Calculated properties

1. a free-standing (100) film of 8 cation layers cut from tetragonal (P42/nmc) ZrO2, indexed on a 3.6 × 3.6 × 5.2 Å cell, with 3 HF taken up on each face per 37 Å² cell: one-shot HSE06 on r2SCAN+rVV10 orbitals and geometries (remark: not checked against measurements; it may have no barrier to the lower form; sensitive to the arrangement of H; only metastable; the k-mesh can miss a band edge) electron affinity (from the bulk band edge, face with the higher vacuum level) 2.79 eV, electron affinity (from the bulk band edge, face with the lower vacuum level) 2.45 eV
2. slab model of the orthorhombic Pca21 HfO2 (001) surface (free-standing, 4 cation layers), polar axis c, with 2 H2O taken up on each face and 1 × (H⁺ taken off on the positive face and H⁺ added on the negative face) per 26 Å² cell: one-shot HSE06 on r2SCAN+rVV10 orbitals and geometries (remark: not checked against measurements; sensitive to the arrangement of H; the k-mesh can miss a band edge) electron affinity (from the bulk band edge, polarization's positive face) 0.57 eV, electron affinity (from the bulk band edge, polarization's negative face) 0.01 eV